Calculated properties

r2SCAN+rVV10 shifted to the HSE06 gap run on C5H4CdN10 in P-1 finished: lowest photon energy with direct absorption coefficient α_dir ≥ 1 μm⁻¹ = 3.68 eV, calculated absorption threshold measured from the band-gap energy = 0.06 eV, lowest photon energy with direct absorption coefficient α_dir ≥ 10 μm⁻¹ = 4.78 eV, linear absorption coefficient (direct transitions, 589 nm) = 0.00 per μm, theoretical maximum power conversion efficiency of a 0.5 μm thick solar cell from direct absorption = 0.5 %
r2SCAN+U shifted to the HSE06 gap run on BaCo2V2O8 in R-3 finished: lowest photon energy with direct absorption coefficient α_dir ≥ 1 μm⁻¹ = 3.67 eV, calculated absorption threshold measured from the band-gap energy = 0.10 eV, lowest photon energy with direct absorption coefficient α_dir ≥ 10 μm⁻¹ = 4.06 eV, linear absorption coefficient (direct transitions, 589 nm) = 0.00 per μm, theoretical maximum power conversion efficiency of a 0.5 μm thick solar cell from direct absorption = 0.6 %
r2SCAN shifted to the HSE06 gap run on PdSr2F6 in Cmce finished: lowest photon energy with direct absorption coefficient α_dir ≥ 1 μm⁻¹ = 4.37 eV, calculated absorption threshold measured from the band-gap energy = 0.43 eV, lowest photon energy with direct absorption coefficient α_dir ≥ 10 μm⁻¹ = 7.08 eV, linear absorption coefficient (direct transitions, 589 nm) = 0.00 per μm, theoretical maximum power conversion efficiency of a 0.5 μm thick solar cell from direct absorption = 0.0 %
r2SCAN+U shifted to the HSE06 gap run on clinopyroxene MnCaSi2O6 finished: lowest photon energy with direct absorption coefficient α_dir ≥ 1 μm⁻¹ = 5.70 eV, calculated absorption threshold measured from the band-gap energy = 1.07 eV, lowest photon energy with direct absorption coefficient α_dir ≥ 10 μm⁻¹ = 7.53 eV, linear absorption coefficient (direct transitions, 589 nm) = 0.00 per μm, theoretical maximum power conversion efficiency of a 0.5 μm thick solar cell from direct absorption = 0.0 %
r2SCAN+rVV10 shifted to the HSE06 gap run on C2H7N5O4 in P2_1/c finished: lowest photon energy with direct absorption coefficient α_dir ≥ 1 μm⁻¹ = 3.62 eV, calculated absorption threshold measured from the band-gap energy = 0.08 eV, lowest photon energy with direct absorption coefficient α_dir ≥ 10 μm⁻¹ = 3.62 eV, linear absorption coefficient (direct transitions, 589 nm) = 0.00 per μm, theoretical maximum power conversion efficiency of a 0.5 μm thick solar cell from direct absorption = 0.8 %
r2SCAN shifted to the HSE06 gap run on Ag5Na3Cl8 in R-3m finished: lowest photon energy with direct absorption coefficient α_dir ≥ 1 μm⁻¹ = 4.82 eV, calculated absorption threshold measured from the band-gap energy = 1.80 eV, lowest photon energy with direct absorption coefficient α_dir ≥ 10 μm⁻¹ = 5.10 eV, linear absorption coefficient (direct transitions, 589 nm) = 0.00 per μm, theoretical maximum power conversion efficiency of a 0.5 μm thick solar cell from direct absorption = 0.0 %
r2SCAN shifted to the HSE06 gap run on NaBaScB2O6 in R-3 finished: lowest photon energy with direct absorption coefficient α_dir ≥ 1 μm⁻¹ = 6.46 eV, calculated absorption threshold measured from the band-gap energy = 0.63 eV, lowest photon energy with direct absorption coefficient α_dir ≥ 10 μm⁻¹ = 6.71 eV, linear absorption coefficient (direct transitions, 589 nm) = 0.00 per μm, theoretical maximum power conversion efficiency of a 0.5 μm thick solar cell from direct absorption = 0.0 %
r2SCAN shifted to the HSE06 gap+SOC run on Be2BiRbF8 in R32 finished: lowest photon energy with direct absorption coefficient α_dir ≥ 1 μm⁻¹ = 6.00 eV, calculated absorption threshold measured from the band-gap energy = 0.00 eV, lowest photon energy with direct absorption coefficient α_dir ≥ 10 μm⁻¹ = 6.00 eV, linear absorption coefficient (direct transitions, 589 nm) = 0.00 per μm, theoretical maximum power conversion efficiency of a 0.5 μm thick solar cell from direct absorption = 0.0 %
r2SCAN shifted to the HSE06 gap run on BiGdCa2O6 in R3 finished: lowest photon energy with direct absorption coefficient α_dir ≥ 1 μm⁻¹ = 3.80 eV, calculated absorption threshold measured from the band-gap energy = 0.21 eV, lowest photon energy with direct absorption coefficient α_dir ≥ 10 μm⁻¹ = 4.04 eV, linear absorption coefficient (direct transitions, 589 nm) = 0.00 per μm, theoretical maximum power conversion efficiency of a 0.5 μm thick solar cell from direct absorption = 0.2 %
r2SCAN+rVV10 shifted to the HSE06 gap run on MoCdPoO6 in P-42_1m finished: lowest photon energy with direct absorption coefficient α_dir ≥ 1 μm⁻¹ = 4.35 eV, calculated absorption threshold measured from the band-gap energy = 0.26 eV, lowest photon energy with direct absorption coefficient α_dir ≥ 10 μm⁻¹ = 4.47 eV, linear absorption coefficient (direct transitions, 589 nm) = 0.00 per μm, theoretical maximum power conversion efficiency of a 0.5 μm thick solar cell from direct absorption = 0.0 %
r2SCAN shifted to the HSE06 gap run on Ba4HfTi3O12 in I4mm finished: lowest photon energy with direct absorption coefficient α_dir ≥ 1 μm⁻¹ = 3.92 eV, calculated absorption threshold measured from the band-gap energy = 0.33 eV, lowest photon energy with direct absorption coefficient α_dir ≥ 10 μm⁻¹ = 4.34 eV, linear absorption coefficient (direct transitions, 589 nm) = 0.00 per μm, theoretical maximum power conversion efficiency of a 0.5 μm thick solar cell from direct absorption = 0.1 %
r2SCAN+rVV10 shifted to the HSE06 gap run on Rb2HCl in R-3m finished: lowest photon energy with direct absorption coefficient α_dir ≥ 1 μm⁻¹ = 4.94 eV, calculated absorption threshold measured from the band-gap energy = 0.42 eV, lowest photon energy with direct absorption coefficient α_dir ≥ 10 μm⁻¹ = 5.11 eV, linear absorption coefficient (direct transitions, 589 nm) = 0.00 per μm, theoretical maximum power conversion efficiency of a 0.5 μm thick solar cell from direct absorption = 0.0 %
r2SCAN shifted to the HSE06 gap run on CsNaSnF6 in Pbcn finished: lowest photon energy with direct absorption coefficient α_dir ≥ 1 μm⁻¹ = 8.15 eV, calculated absorption threshold measured from the band-gap energy = 0.31 eV, lowest photon energy with direct absorption coefficient α_dir ≥ 10 μm⁻¹ = 8.56 eV, linear absorption coefficient (direct transitions, 589 nm) = 0.00 per μm, theoretical maximum power conversion efficiency of a 0.5 μm thick solar cell from direct absorption = 0.0 %
r2SCAN+rVV10 shifted to the HSE06 gap run on C4H8Br2CuN2O4 in C2/c finished: lowest photon energy with direct absorption coefficient α_dir ≥ 1 μm⁻¹ = 3.06 eV, calculated absorption threshold measured from the band-gap energy = 0.08 eV, lowest photon energy with direct absorption coefficient α_dir ≥ 10 μm⁻¹ = 3.08 eV, linear absorption coefficient (direct transitions, 589 nm) = 0.00 per μm, theoretical maximum power conversion efficiency of a 0.5 μm thick solar cell from direct absorption = 3.6 %
r2SCAN+rVV10 shifted to the HSE06 gap run on C15H14ClN5O4 in C2/c finished: lowest photon energy with direct absorption coefficient α_dir ≥ 1 μm⁻¹ = 3.48 eV, calculated absorption threshold measured from the band-gap energy = 0.04 eV, lowest photon energy with direct absorption coefficient α_dir ≥ 10 μm⁻¹ = 3.52 eV, linear absorption coefficient (direct transitions, 589 nm) = 0.00 per μm, theoretical maximum power conversion efficiency of a 0.5 μm thick solar cell from direct absorption = 1.4 %
r2SCAN+U shifted to the HSE06 gap run on CoBa2O4 in P2_1/c finished: lowest photon energy with direct absorption coefficient α_dir ≥ 1 μm⁻¹ = 3.18 eV, calculated absorption threshold measured from the band-gap energy = 0.10 eV, lowest photon energy with direct absorption coefficient α_dir ≥ 10 μm⁻¹ = 3.39 eV, linear absorption coefficient (direct transitions, 589 nm) = 0.00 per μm, theoretical maximum power conversion efficiency of a 0.5 μm thick solar cell from direct absorption = 2.9 %
r2SCAN+rVV10 shifted to the HSE06 gap run on ThRbS2F in P2_1/m finished: lowest photon energy with direct absorption coefficient α_dir ≥ 1 μm⁻¹ = 4.15 eV, calculated absorption threshold measured from the band-gap energy = 0.22 eV, lowest photon energy with direct absorption coefficient α_dir ≥ 10 μm⁻¹ = 4.28 eV, linear absorption coefficient (direct transitions, 589 nm) = 0.00 per μm, theoretical maximum power conversion efficiency of a 0.5 μm thick solar cell from direct absorption = 0.0 %
r2SCAN shifted to the HSE06 gap run on Na2PO2N in Cmc21 finished: lowest photon energy with direct absorption coefficient α_dir ≥ 1 μm⁻¹ = 6.68 eV, calculated absorption threshold measured from the band-gap energy = 1.38 eV, lowest photon energy with direct absorption coefficient α_dir ≥ 10 μm⁻¹ = 7.52 eV, linear absorption coefficient (direct transitions, 589 nm) = 0.00 per μm, theoretical maximum power conversion efficiency of a 0.5 μm thick solar cell from direct absorption = 0.0 %
r2SCAN shifted to the HSE06 gap run on CsCO2F in P2_1/m finished: lowest photon energy with direct absorption coefficient α_dir ≥ 1 μm⁻¹ = 7.97 eV, calculated absorption threshold measured from the band-gap energy = 1.13 eV, lowest photon energy with direct absorption coefficient α_dir ≥ 10 μm⁻¹ = 8.61 eV, linear absorption coefficient (direct transitions, 589 nm) = 0.00 per μm, theoretical maximum power conversion efficiency of a 0.5 μm thick solar cell from direct absorption = 0.0 %
r2SCAN+rVV10 shifted to the HSE06 gap run on In2ScRbBr6 in R-3 finished: lowest photon energy with direct absorption coefficient α_dir ≥ 1 μm⁻¹ = 3.69 eV, calculated absorption threshold measured from the band-gap energy = 0.06 eV, lowest photon energy with direct absorption coefficient α_dir ≥ 10 μm⁻¹ = 3.80 eV, linear absorption coefficient (direct transitions, 589 nm) = 0.00 per μm, theoretical maximum power conversion efficiency of a 0.5 μm thick solar cell from direct absorption = 0.6 %
r2SCAN+U shifted to the HSE06 gap run on Ni6Cd2PbTe3O18 in P6_3/m finished: lowest photon energy with direct absorption coefficient α_dir ≥ 1 μm⁻¹ = 3.86 eV, calculated absorption threshold measured from the band-gap energy = 0.34 eV, lowest photon energy with direct absorption coefficient α_dir ≥ 10 μm⁻¹ = 4.55 eV, linear absorption coefficient (direct transitions, 589 nm) = 0.00 per μm, theoretical maximum power conversion efficiency of a 0.5 μm thick solar cell from direct absorption = 0.3 %
r2SCAN+rVV10 shifted to the HSE06 gap run on C10H6CdN12 in I41/amd finished: lowest photon energy with direct absorption coefficient α_dir ≥ 1 μm⁻¹ = 4.51 eV, calculated absorption threshold measured from the band-gap energy = 0.08 eV, lowest photon energy with direct absorption coefficient α_dir ≥ 10 μm⁻¹ = 4.67 eV, linear absorption coefficient (direct transitions, 589 nm) = 0.00 per μm, theoretical maximum power conversion efficiency of a 0.5 μm thick solar cell from direct absorption = 0.0 %
r2SCAN+rVV10 shifted to the HSE06 gap run on C6H8ClNO2 in P-1 finished: lowest photon energy with direct absorption coefficient α_dir ≥ 1 μm⁻¹ = 4.14 eV, calculated absorption threshold measured from the band-gap energy = 0.18 eV, lowest photon energy with direct absorption coefficient α_dir ≥ 10 μm⁻¹ = 4.18 eV, linear absorption coefficient (direct transitions, 589 nm) = 0.00 per μm, theoretical maximum power conversion efficiency of a 0.5 μm thick solar cell from direct absorption = 0.0 %
r2SCAN shifted to the HSE06 gap run on TaYLi4O6 in C2 finished: lowest photon energy with direct absorption coefficient α_dir ≥ 1 μm⁻¹ = 6.10 eV, calculated absorption threshold measured from the band-gap energy = 0.19 eV, lowest photon energy with direct absorption coefficient α_dir ≥ 10 μm⁻¹ = 6.42 eV, linear absorption coefficient (direct transitions, 589 nm) = 0.00 per μm, theoretical maximum power conversion efficiency of a 0.5 μm thick solar cell from direct absorption = 0.0 %